With transition-state theory on rev-vdW-DF2//r2SCAN+rVV10, we obtain for the reaction [C8H18O3P]* + MoO2Cl2 → Cl* + [C8H18O3P]MoO2Cl* at a full inhibitor layer of octylphosphonic acid (bound by OctPO3H2 → PC8H18O3* + ½ H2; 5.9 per nm²) on bare (110) face of molybdenum (A = 1.54 nm², P = 10 Pa) (remark: not checked against measurements; a structure isn't fully relaxed; from a constrained structure, not a true saddle; its electronic state is in doubt; the final products' energy is unknown; with estimated vibrations) a log10 of the net rate per site in s⁻¹, ignoring competing reactions (250 °C) of -44.1, a log10 of the net rate per site in s⁻¹, ignoring competing reactions (400 °C) of -34.6 and a log10 of the net rate per site in s⁻¹, ignoring competing reactions (550 °C) of -28.4.
With transition-state theory on HSE06-D3(BJ)//r2SCAN+rVV10, we obtain for the reaction MoF6 → MoF5* + F* on hydroxylated (0001) surface of hexagonal La2O3 with 10.0 OH groups per nm² (A = 1.20 nm², P = 10 Pa) (remark: r2SCAN+rVV10 missed its lab check on sticking probabilities; includes a surface proton's move; other bonds change too; the product can fall back, so it assumes a further step that takes 1 s; the slab has a lower form; the surface has many forms, and lower ones may exist) a log10 of the net rate per site in s⁻¹, ignoring competing reactions (150 °C) of 0.9, a log10 of the net rate per site in s⁻¹, ignoring competing reactions (250 °C) of 1.4, a log10 of the net rate per site in s⁻¹, ignoring competing reactions (350 °C) of 1.7 and a log10 of the net rate per site in s⁻¹, ignoring competing reactions (450 °C) of 2.0.
With transition-state theory on rev-vdW-DF2//r2SCAN+rVV10, we obtain for the reaction Mo(PhEt)2 → Mo(PhEt)* + PhEt* (Mo(PhEt)2 = bis(ethylbenzene)molybdenum) on bare (111) face of copper (A = 1.48 nm², P = 10 Pa) (remark: this method missed its lab check on sticking probabilities; a by-product's leaving isn't counted; a structure isn't fully relaxed; crowded by its periodic images; the adsorbed molecule is an ion; the path was followed in a higher electronic state; the product can fall back, so it assumes a further step that takes 1 s; the saddle covers only part of the step) a log10 of the net rate per site in s⁻¹, ignoring competing reactions (150 °C) of -5.1, a log10 of the net rate per site in s⁻¹, ignoring competing reactions (250 °C) of -3.2, a log10 of the net rate per site in s⁻¹, ignoring competing reactions (350 °C) of -4.2 and a log10 of the net rate per site in s⁻¹, ignoring competing reactions (450 °C) of -5.3.
Calculations on the reaction MoO2Br* + H2 → MoHO2* + HBr on model native oxide of W (amorphous WO3, 4.1 OH per nm²) bearing O-MoO2Br* from O-H* + MoO2Br2 → O-MoO2Br* + HBr (A = 1.46 nm², P = 10 Pa) with transition-state theory on HSE06-D3(BJ)//r2SCAN+rVV10 (remark: not checked against measurements; one patch of a glass that a learned potential made) yield a log10 of the net rate per site in s⁻¹, ignoring competing reactions (150 °C) of -8.5, a log10 of the net rate per site in s⁻¹, ignoring competing reactions (250 °C) of -6.1, a log10 of the net rate per site in s⁻¹, ignoring competing reactions (350 °C) of -4.6 and a log10 of the net rate per site in s⁻¹, ignoring competing reactions (450 °C) of -3.6.
With transition-state theory on r2SCAN+rVV10, we obtain for the reaction Ru(EtCp)2 → C14H17Ru* + H* (by C-H scission; Ru(EtCp)2 = bis(ethylcyclopentadienyl)ruthenium) on NiSi(010) (bare, space group Pnma, shortest axis b) (A = 1.13 nm², P = 10 Pa) (remark: this method missed its lab check on sticking probabilities; a higher saddle may lie on the way; assumes that the H is carried off; crowded by its periodic images; the adsorbed molecule has a nearly broken bond; the slab has a lower form; with estimated vibrations) a log10 of the net rate per site in s⁻¹, ignoring competing reactions (150 °C) of 2.4, a log10 of the net rate per site in s⁻¹, ignoring competing reactions (250 °C) of 4.0, a log10 of the net rate per site in s⁻¹, ignoring competing reactions (350 °C) of 4.1 and a log10 of the net rate per site in s⁻¹, ignoring competing reactions (450 °C) of 4.1.
With transition-state theory on r2SCAN+rVV10, we obtain for the reaction O-H* + Mo(MeCp)(CO)2(NO) → O-Mo(CO)2(NO)* + MeCpH (Mo(MeCp)(CO)2(NO) = dicarbonyl(methylcyclopentadienyl)(nitrosyl)molybdenum) at a full inhibitor layer of bis(dimethylamino)dimethylsilane (bound by SiMe2(NMe2)2 + H* → SiC4H12N* + C2H7N; 2.1 per nm²) on a-SiO2 (4.1 OH/nm²) (A = 1.45 nm², P = 10 Pa) (remark: not checked against measurements; from a constrained structure, not a true saddle; one patch of a glass that a learned potential made; the slab has a lower form; with estimated vibrations) a log10 of the net rate per site in s⁻¹, ignoring competing reactions (150 °C) of -13.7, a log10 of the net rate per site in s⁻¹, ignoring competing reactions (250 °C) of -11.3 and a log10 of the net rate per site in s⁻¹, ignoring competing reactions (350 °C) of -9.7.
With transition-state theory on HSE06-D3(BJ)//r2SCAN+rVV10, we obtain for the reaction O-H* + HfCl4 → O-HfCl3* + HCl at a full inhibitor layer of (dimethylamino)trimethylsilane (bound by SiMe3(NMe2) + H* → SiC3H9* + C2H7N; 2.3 per nm²), less one molecule per cell, on hydroxylated rutile SnO2(110) surface, terminal OH density 4.7 nm⁻² and bridging OH density 4.7 nm⁻² (A = 1.29 nm², P = 10 Pa) (remark: not checked against measurements; an unconfirmed saddle; sensitive to the slab's thickness; with estimated vibrations) a log10 of the net rate per site in s⁻¹, ignoring competing reactions (150 °C) of 3.3, a log10 of the net rate per site in s⁻¹, ignoring competing reactions (250 °C) of 4.1 and a log10 of the net rate per site in s⁻¹, ignoring competing reactions (350 °C) of 4.1.
Calculations on the reaction [C5H14NSi]* + Hf(MeCp)2Me2 → Me* + [C5H14NSi]Hf(MeCp)2Me* (Hf(MeCp)2Me2 = dimethylbis(methylcyclopentadienyl)hafnium) at a full inhibitor layer of (dimethylamino)trimethylsilane (bound by SiMe3(NMe2) → SiC5H14N* + ½ H2; 1.9 per nm²) on bare (0001) face of ruthenium (A = 1.57 nm², P = 10 Pa) with transition-state theory on r2SCAN+rVV10 (remark: not checked against measurements; from a constrained structure, not a true saddle; the product can fall back, so it assumes a further step that takes 1 s; the top may be a constrained point on the way into the layer; with estimated vibrations) yield a log10 of the net rate per site in s⁻¹, ignoring competing reactions (150 °C) of -13.6, a log10 of the net rate per site in s⁻¹, ignoring competing reactions (250 °C) of -13.9 and a log10 of the net rate per site in s⁻¹, ignoring competing reactions (350 °C) of -14.0.
Calculations on the reaction Ru(dmbd)(CO)2* + H2 → Ru(dmbd)(CO)(H2)* + CO on Si(100)-(2×1), with one H on each dimer atom, carrying the product of Ru(dmbd)(CO)3 → Ru(dmbd)(CO)2* + CO (1.18 nm² cell, gas at 10 Pa) with transition-state theory on ωB97M-V//r2SCAN+rVV10 (remark: not checked against measurements; other bonds change too) yield a log10 of the net rate per site in s⁻¹, ignoring competing reactions (150 °C) of -15.5, a log10 of the net rate per site in s⁻¹, ignoring competing reactions (250 °C) of -11.5, a log10 of the net rate per site in s⁻¹, ignoring competing reactions (350 °C) of -8.9 and a log10 of the net rate per site in s⁻¹, ignoring competing reactions (450 °C) of -7.0.
With transition-state theory on optB88-vdW//r2SCAN+rVV10, we obtain for the reaction O-[C4H12NSi]* + MoO2Cl2 → O-MoOCl2(O[C4H12NSi])* at a full inhibitor layer of bis(dimethylamino)dimethylsilane (bound by SiMe2(NMe2)2 + H* → SiC4H12N* + C2H7N; 1.7 per nm²) on a-HfO2 (6.7 OH/nm²) (A = 1.19 nm², P = 10 Pa) (remark: not checked against measurements; an unconfirmed saddle; one patch of a glass that a learned potential made; the product can fall back, so it assumes a further step that takes 1 s; with estimated vibrations) a log10 of the net rate per site in s⁻¹, ignoring competing reactions (250 °C) of -10.2, a log10 of the net rate per site in s⁻¹, ignoring competing reactions (400 °C) of -6.9 and a log10 of the net rate per site in s⁻¹, ignoring competing reactions (550 °C) of -7.2.
Calculations on the reaction Ru(EtCp)2 → C14H17Ru* + H* (by C-H scission; Ru(EtCp)2 = bis(ethylcyclopentadienyl)ruthenium) at a full inhibitor layer of aniline (bound by aniline → C6H6N* + ½ H2; 3.0 per nm²) on bare Rh(111) (0.99 nm² cell, gas at 10 Pa) with transition-state theory on r2SCAN+rVV10 (remark: not checked against measurements; assumes that the H is carried off; crowded by its periodic images; r2SCAN+rVV10's magnetism here may be an artefact; with estimated vibrations) yield a log10 of the net rate per site in s⁻¹, ignoring competing reactions (150 °C) of -8.9, a log10 of the net rate per site in s⁻¹, ignoring competing reactions (250 °C) of -7.4 and a log10 of the net rate per site in s⁻¹, ignoring competing reactions (350 °C) of -6.4.
With transition-state theory on ωB97M-V//r2SCAN+rVV10, we obtain for the reaction Si-H* + Hf(MeCp)2Me(OMe) → Si-OMe* + HfH(MeCp)2Me (Hf(MeCp)2Me(OMe) = methoxo(methyl)bis(methylcyclopentadienyl)hafnium) on H/4H-SiC(0001) (one H on every first-layer Si) (A = 0.98 nm², P = 10 Pa) (remark: r2SCAN+rVV10 missed its lab check on sticking probabilities; a lower path may exist; on the hexagonally stacked one of this polytype's two terraces; with estimated vibrations) a log10 of the net rate per site in s⁻¹, ignoring competing reactions (150 °C) of -26.6, a log10 of the net rate per site in s⁻¹, ignoring competing reactions (250 °C) of -22.5, a log10 of the net rate per site in s⁻¹, ignoring competing reactions (350 °C) of -19.7 and a log10 of the net rate per site in s⁻¹, ignoring competing reactions (450 °C) of -17.7.
With transition-state theory on HSE06-D3(BJ)//r2SCAN+rVV10, we obtain for the reaction Hf(MeCp)2Me(OMe) → Hf(MeCp)2(OMe)* + Me* (Hf(MeCp)2Me(OMe) = methoxo(methyl)bis(methylcyclopentadienyl)hafnium) on F-terminated amorphous Al2O3 (7.2 F nm⁻²) (A = 2.22 nm², P = 10 Pa) (remark: r2SCAN+rVV10 missed its lab check on sticking probabilities; a lower path may exist; a structure isn't fully relaxed; one patch of a glass that a learned potential made; the product can fall back, so it assumes a further step that takes 1 s; the slab has a lower form; with estimated vibrations) a log10 of the net rate per site in s⁻¹, ignoring competing reactions (150 °C) of -9.4, a log10 of the net rate per site in s⁻¹, ignoring competing reactions (250 °C) of -7.6, a log10 of the net rate per site in s⁻¹, ignoring competing reactions (350 °C) of -6.4 and a log10 of the net rate per site in s⁻¹, ignoring competing reactions (450 °C) of -6.9.
With transition-state theory on rev-vdW-DF2//r2SCAN+rVV10, we obtain for the reaction SiH3(NSi2H6) → SiH2(NSi2H6)* + H* at a full inhibitor layer of aniline (bound by aniline → C6H6N* + ½ H2; 4.5 per nm²) on clean TiN(100) surface (A = 1.78 nm², P = 10 Pa) (remark: not checked against measurements; assumes that the H is carried off; its electronic state is in doubt; with estimated vibrations) a log10 of the net rate per site in s⁻¹, ignoring competing reactions (150 °C) of -21.9, a log10 of the net rate per site in s⁻¹, ignoring competing reactions (250 °C) of -18.5 and a log10 of the net rate per site in s⁻¹, ignoring competing reactions (350 °C) of -16.1.
With transition-state theory on r2SCAN+rVV10, we obtain for the reaction Ru(chd)(CO)2* + H2 → RuH(CO)2(chd·H)* (and then RuC8H10O2 leaves to the gas) on β-Si3N4(0001) with 6.0 OH and 6.0 NH per nm², carrying the product of Ru(chd)(CO)3 → Ru(chd)(CO)2* + CO (A = 1.50 nm², P = 10 Pa) (remark: not checked against measurements; a higher saddle may lie on the way; a lower path may exist; an unconfirmed saddle; an upper limit; the adsorbed and transition states count from slightly different forms of the surface; the reference surface relaxed to a lower form; the saddle may be that of another motion; the slab has a lower form; with estimated vibrations) a log10 of the net rate per site in s⁻¹, ignoring competing reactions (150 °C) of -8.9, a log10 of the net rate per site in s⁻¹, ignoring competing reactions (250 °C) of -6.6, a log10 of the net rate per site in s⁻¹, ignoring competing reactions (350 °C) of -5.0 and a log10 of the net rate per site in s⁻¹, ignoring competing reactions (450 °C) of -3.9.
With transition-state theory on rev-vdW-DF2//r2SCAN+rVV10, we obtain for the reaction Ru(acac)2(CO)2 → Ru(acac)2(CO)* + CO (Ru(acac)2(CO)2 = bis(acetylacetonato)dicarbonylruthenium) on hydroxylated m-ZrO2(-111) slab carrying 4.5 bridging OH per nm² (A = 1.33 nm², P = 10 Pa) (remark: this method missed its lab check on sticking probabilities; crowded by its periodic images; includes a rearrangement of the surface; the adsorbed molecule has a nearly broken bond; with estimated vibrations) a log10 of the net rate per site in s⁻¹, ignoring competing reactions (150 °C) of -17.3, a log10 of the net rate per site in s⁻¹, ignoring competing reactions (250 °C) of -13.6, a log10 of the net rate per site in s⁻¹, ignoring competing reactions (350 °C) of -12.0 and a log10 of the net rate per site in s⁻¹, ignoring competing reactions (450 °C) of -10.8.